Pd$_2$Cu$_5$Ag (I4/mmm, tetragonal) by r²SCAN => absorption of a small sphere in water (400 to 700 nm) 22 μm²/μm³, absorption of a small sphere in water (700 to 1350 nm) 5.0 μm²/μm³
ScTc$_2$Be$_9$ (P6$_3$/mmc, hexagonal) by r²SCAN => absorption of a small sphere in water (400 to 700 nm) 11 μm²/μm³, absorption of a small sphere in water (700 to 1350 nm) 3.8 μm²/μm³
MgPd$_6$Pt$_2$ (P4$_2$/mnm, tetragonal) by r²SCAN => absorption of a small sphere in water (400 to 700 nm) 16 μm²/μm³, absorption of a small sphere in water (700 to 1350 nm) 3.1 μm²/μm³
ScMg$_2$Zn$_9$ (R$\bar{3}$m, rhombohedral) by r²SCAN => absorption of a small sphere in water (400 to 700 nm) 9.0 μm²/μm³, absorption of a small sphere in water (700 to 1350 nm) 4.0 μm²/μm³
Sc4RuCu2Al (R-3m) by r²SCAN => absorption of a small sphere in water (400 to 700 nm) 17 μm²/μm³, absorption of a small sphere in water (700 to 1350 nm) 8.4 μm²/μm³
SrAl$_2$Sn$_2$ (I4/mmm, tetragonal) by r²SCAN => absorption of a small sphere in water (400 to 700 nm) 7.6 μm²/μm³, absorption of a small sphere in water (700 to 1350 nm) 3.9 μm²/μm³
Zr$_6$MnRu$_5$ (Immm, orthorhombic) by r²SCAN => absorption of a small sphere in water (400 to 700 nm) 9.4 μm²/μm³, absorption of a small sphere in water (700 to 1350 nm) 4.4 μm²/μm³
V$_3$Cr$_2$Pd (P4/mmm, tetragonal) by r²SCAN => absorption of a small sphere in water (400 to 700 nm) 9.0 μm²/μm³, absorption of a small sphere in water (700 to 1350 nm) 4.4 μm²/μm³
Ta$_5$Sb$_4$ (I4/m, tetragonal) by r²SCAN => absorption of a small sphere in water (400 to 700 nm) 14 μm²/μm³, absorption of a small sphere in water (700 to 1350 nm) 4.8 μm²/μm³
Hf$_3$Pd$_2$N (Cmmm, orthorhombic) by r²SCAN => absorption of a small sphere in water (400 to 700 nm) 16 μm²/μm³, absorption of a small sphere in water (700 to 1350 nm) 5.7 μm²/μm³
SrMg$_2$Au$_3$ (Cmcm, orthorhombic) by r²SCAN => absorption of a small sphere in water (400 to 700 nm) 26 μm²/μm³, absorption of a small sphere in water (700 to 1350 nm) 4.6 μm²/μm³
ZrAu$_6$Zn (C2/m, monoclinic) by r²SCAN => absorption of a small sphere in water (400 to 700 nm) 13 μm²/μm³, absorption of a small sphere in water (700 to 1350 nm) 4.1 μm²/μm³
RhPdPt (Pmmn, orthorhombic) by r²SCAN => absorption of a small sphere in water (400 to 700 nm) 9.1 μm²/μm³, absorption of a small sphere in water (700 to 1350 nm) 1.6 μm²/μm³
La$_2$Nb$_3$Si$_4$ (P2$_1$/c, monoclinic) by r²SCAN => absorption of a small sphere in water (400 to 700 nm) 13 μm²/μm³, absorption of a small sphere in water (700 to 1350 nm) 4.9 μm²/μm³
Am (P6$_3$/mmc, hexagonal) by r²SCAN => absorption of a small sphere in water (400 to 700 nm) 16 μm²/μm³, absorption of a small sphere in water (700 to 1350 nm) 5.3 μm²/μm³
La2YCu2Ga2 (R-3m) by r²SCAN => absorption of a small sphere in water (400 to 700 nm) 19 μm²/μm³, absorption of a small sphere in water (700 to 1350 nm) 3.8 μm²/μm³
Hf$_2$RhSi$_2$ (P4/mbm, tetragonal) by r²SCAN => absorption of a small sphere in water (400 to 700 nm) 10 μm²/μm³, absorption of a small sphere in water (700 to 1350 nm) 3.5 μm²/μm³
Ca2La4Bi3N2 (I4/mmm) by r²SCAN+rVV10 => absorption of a small sphere in water (400 to 700 nm) 7.6 μm²/μm³, absorption of a small sphere in water (700 to 1350 nm) 2.8 μm²/μm³
HfTi$_5$ (P$\bar{6}$2m, hexagonal) by r²SCAN => absorption of a small sphere in water (400 to 700 nm) 12 μm²/μm³, absorption of a small sphere in water (700 to 1350 nm) 3.7 μm²/μm³
rutile-type RhO$_2$ by r²SCAN => absorption of a small sphere in water (400 to 700 nm) 11 μm²/μm³, absorption of a small sphere in water (700 to 1350 nm) 12 μm²/μm³
Y$_4$Rh$_7$Sb$_6$ (Im$\bar{3}$m, cubic) by r²SCAN => absorption of a small sphere in water (400 to 700 nm) 16 μm²/μm³, absorption of a small sphere in water (700 to 1350 nm) 4.9 μm²/μm³
NbAs (I4$_1$md, tetragonal) by r²SCAN => absorption of a small sphere in water (400 to 700 nm) 11 μm²/μm³, absorption of a small sphere in water (700 to 1350 nm) 3.9 μm²/μm³
Cu$_3$Au$_5$ (Cmmm, orthorhombic) by r²SCAN => absorption of a small sphere in water (400 to 700 nm) 29 μm²/μm³, absorption of a small sphere in water (700 to 1350 nm) 1.5 μm²/μm³
LaMgPt4Al2 (R-3m) by r²SCAN => absorption of a small sphere in water (400 to 700 nm) 23 μm²/μm³, absorption of a small sphere in water (700 to 1350 nm) 3.5 μm²/μm³
CaPd$_4$Zn$_8$ (I4/mmm, tetragonal) by r²SCAN => absorption of a small sphere in water (400 to 700 nm) 26 μm²/μm³, absorption of a small sphere in water (700 to 1350 nm) 3.0 μm²/μm³
BaSrPd$_4$Sn$_2$ (P$\bar{6}$m2, hexagonal) by r²SCAN => absorption of a small sphere in water (400 to 700 nm) 35 μm²/μm³, absorption of a small sphere in water (700 to 1350 nm) 4.4 μm²/μm³
MgRh$_4$Zn$_2$Al (P4/mmm, tetragonal) by r²SCAN => absorption of a small sphere in water (400 to 700 nm) 20 μm²/μm³, absorption of a small sphere in water (700 to 1350 nm) 7.3 μm²/μm³
Sr2Pt4Ga3Ge (P-4m2) by r²SCAN => absorption of a small sphere in water (400 to 700 nm) 27 μm²/μm³, absorption of a small sphere in water (700 to 1350 nm) 4.8 μm²/μm³
Mn2VGa (Fm-3m) by r²SCAN => absorption of a small sphere in water (400 to 700 nm) 12 μm²/μm³, absorption of a small sphere in water (700 to 1350 nm) 5.1 μm²/μm³
Pt$_2$AgIn (Cmmm, orthorhombic) by r²SCAN => absorption of a small sphere in water (400 to 700 nm) 18 μm²/μm³, absorption of a small sphere in water (700 to 1350 nm) 5.2 μm²/μm³
SrRuZn2Ga (P4/mmm) by r²SCAN => absorption of a small sphere in water (400 to 700 nm) 13 μm²/μm³, absorption of a small sphere in water (700 to 1350 nm) 15 μm²/μm³
Li$_2$Nb$_2$OsIrGa$_2$ (P$\bar{4}$m2, tetragonal) by r²SCAN => absorption of a small sphere in water (400 to 700 nm) 9.4 μm²/μm³, absorption of a small sphere in water (700 to 1350 nm) 1.9 μm²/μm³